DFT results

compound, space group, case, experimental value, method, remark, result
O₄SiTi, Cmmm, ε_biax = +2% in the (001) plane, -, GGA-PBE, -, V/N 9.6 A^3/atom
6H-CdI₂, P3m1, -, "CdI2 (CdI2 type, P-3m1): shear modulus = 8.51 GPa (298 K, Hill average of single-crystal elastic constants, Brillouin scattering)", LDA, -, arithmetic mean of the Voigt and Reuss shear moduli 11.19 GPa; VRH-averaged elastic modulus E 28.68 GPa; ΔE (vs. R3̄m phase) -0.21 meV atom⁻¹
BiGeS₄Sb, -, freestanding sheet, -, r²SCAN, -, E_form -0.24 eV per atom
TiWNi4, C2/m, +1% biaxial strain in the (010) plane, -, MACE-MPA-0 (machine-learned potential), -, total energy per atom referenced to zero strain 2.086 meV atom⁻¹; average in-plane stress (σxx + σyy)/2 (tensile > 0) 2.694 GPa
MgZr2N3Cl, P4/mmm, -, -, GGA-PBEsol, -, calculated VBM–CBM gap 0.00 eV
AlO₃Y, R3̄c, -, AlO3Y (Pnma): static permittivity = 16 (298 K), GGA-PBEsol, -, static dielectric constant ε0 56.5
Cl₆NaNb, -, "freestanding sheet, biaxially strained in plane by -3%", -, HSE06@PBE, -, electron affinity 4.59 eV
GeMg₂O₆Sn, R3, -, -, r²SCAN, -, V/N 10.5 A^3/atom
O₃Sc₂, R3m, "+1% strain along [11̄00], no Poisson relaxation", -, GGA-PBEsol, -, total energy per atom referenced to zero strain 0.890 meV atom⁻¹; uniaxial stress σ (positive in tension) 2.595 GPa
rock-salt OV, Fm3̄m, -, "formation enthalpy = -431.8 kJ/mol (face-centred cubic, 298 K)", r²SCAN, not the ground state; doubtful, E_form -2.02 eV per atom
MgV4O8, F-43m, -, -, LDA, -, electronic DOS in a window of about ±0.4 eV centered on the Fermi energy 0.568 states/eV per atom; electron spin polarization in an energy window around EF 49.94 %; largest atomic spin magnetic moment 1.351 μB
B4 MgS, -, -, -, r2SCAN+D3(BJ)-ATM, -, calculated Eg (direct) 4.211 eV
L10 FeNi, P4/mmm, -, -, GGA-PBE, without LO-TO splitting, top zone-centre optical mode 290 cm-1
CMo₃N₃Ti, P3m1, ε_biax = -1.5% in the (112̄0) plane, -, SevenNet-0 (machine-learned potential), -, V/N 10.1 A^3/atom
C15 HfZn₂, -, -, -, GGA-PBEsol, -, frequency of the lowest Γ-point optical mode (negative values denote imaginary frequencies) 115.3 cm-1
ScZrRu3Ni3, P-4m2, at 7.5 GPa, -, GGA-PBEsol, -, a-axis lattice constant 3.794 Å; c-axis lattice parameter 7.324 Å; mass density 9.692 g/cc; nearest-neighbor distance averaged over all atoms 2.616 Å; distance from ruthenium to the closest atom in its first coordination shell 2.606 Å; d_max from Ru to its first coordination shell 2.683 Å
AlSb, F4̄3m, "(111)-plane biaxial strain: +3%, cell clamped out of plane", unstrained AlSb (F-43m): hole mass = 0.4 m_e (mean value), GGA-PBEsol, -, directional harmonic mean hole mass ⟨1/mh*⟩⁻¹ 0.148 m0; total energy per atom referenced to zero strain 20.07 meV atom⁻¹; average in-plane stress (σxx + σyy)/2 (tensile > 0) 3.458 GPa
CdTe₂Zn, P3m1, ε_biax = +2% in the (0001) plane, -, HSE06@PBE, -, calculated Eg (direct) 1.418 eV
CoIrSi₂, P2₁, uniaxial strain ∥ [001]: +1.2%, -, GGA-PBEsol, -, V/N 12.0 A^3/atom
HfTeO4, Cmmm, -, -, LDA, -, directional harmonic mean hole mass ⟨1/mh*⟩⁻¹ 2.900 m0
CN₂Zr₃, C2/m, "C2/m chemical order, 44% hetero-pairs", -, r²SCAN, -, electronic DOS in a window of about ±0.4 eV centered on the Fermi energy 0.275 states/eV per atom
MoS₂, -, "freestanding sheet, keeping the MoSe₂ lattice", -, GGA-PBE, without LO-TO splitting, top zone-centre optical mode 436 cm-1
CuZr2, C2/m, "-3.6% biaxial strain in the (010) plane, other dimensions held", "unstrained CuZr2 (I4/mmm): band gap = 0 eV (a metal, no gap)", GGA-PBE, -, calculated VBM–CBM gap 0.00 eV
O₃ScY, R3̄, -, -, LDA, -, elastic tensor component C33 224.3 GPa; elastic tensor component C44 75.35 GPa; Poisson's ratio νH in the Hill approximation 0.317; longitudinal sound velocity vl (polycrystalline) 7.482 km s⁻¹; transverse wave speed cT in a polycrystalline solid 3.870 km s⁻¹; θD from elastic constants 556.3 K